Simulation summary

crystal  theory  remark  standard deviation over sites at the top of the valence band of the transition level above valence band (+2/0) [eV]
self-trapped holes (a peroxide at charge +2) in amorphous In-Ga-Zn oxide (In:Ga:Zn = 1:1:2)  HISS  a learned potential made the glass; not checked against measurements, and a related check on crystals missed  0.15